Computed values

MnFePtNi9 in P4mm, -1.2% biaxial strain in the (001) plane; PBEsol; volume per atom 11 Å3/atom